{"compound": "SnGeSi4", "space_group": "P-3m1", "system": "neutral Ge interstitial (Ge(i)), 36-site supercell, all Δμ = 0 relative to the elemental phases", "method": "revTPSS", "remark": "doubtful: it includes the strain energy of another functional's geometry", "ΔEf [eV]": 2.27}
{"compound": "Ca2Ag7AuP4", "space_group": "Pm", "method": "PBEsol", "mean atomic volume [Å^3/atom]": 18.0}
{"compound": "RbHoS2", "space_group": "R-3m", "system": "(11-20) surface, 6.0 Å film", "method": "PBEsol", "remark": "not the ground state", "largest single-site spin moment (m_max) [Bohr magnetons]": 3.793}
{"compound": "In4GaScN6", "space_group": "Pmm2", "method": "PBEsol", "electron effective mass m* [mₑ]": 0.12}
{"compound": "YSbS3", "space_group": "P2_1/m", "system": "(010) facet, 10.1 Å thick film", "method": "HISS", "remark": "doubtful: it includes the strain energy of another functional's geometry", "surface formation energy [J/m²]": 0.43}
{"compound": "Cu2ZnSiSTe3", "space_group": "Cm", "system": "Sb substituting for Te (site 1 of 2), 1 in 12", "method": "OFR2", "remark": "doubtful: it includes the strain energy of another functional's geometry", "substitution energy E_sub [eV]": 0.85}
{"compound": "Sr3Mg2Cu2As4", "space_group": "P-3m1", "method": "PET-OMat-S+D3(BJ) (machine-learned potential)", "bulk modulus B0 [GPa]": 57}
{"compound": "Cs2NbSBr5", "space_group": "I4mm", "system": "neutral Br vacancy (site 1 of 2), 36-atom cell", "method": "PBEsol", "net spin magnetic moment per cell [Bohr magnetons]": 1, "largest single-site spin moment (m_max) [Bohr magnetons]": 0.260}
{"compound": "orthorhombic LaLuO3", "system": "substitutional Hf on the La site (HfLa), 1 in every 8 substituted", "method": "r2SCAN", "net spin magnetic moment per cell [Bohr magnetons]": 1, "largest single-site spin moment (m_max) [Bohr magnetons]": 0.176}
{"compound": "ZrBr2I2", "space_group": "P-1", "method": "r2SCAN+rVV10", "calculated width of the largest electronic gap close to EF [eV]": 2.281, "calculated ε(lowest unoccupied) − ε(highest occupied) [eV]": 2.281}
{"compound": "Zr3Cr8Al", "space_group": "P3m1", "system": "neutral Al on the Cr site (AlCr) (site 1 of 4), 36-atom host supercell", "method": "HSE06", "DOS near EF (about ±0.4 eV) [states/eV per atom]": 0.729}
{"compound": "Pt9AgCu2", "space_group": "P4/mmm", "system": "substitutional In on the Ag site (InAg), 1 in every 4 substituted", "method": "PBEsol", "substitution energy E_sub [eV]": -1.43}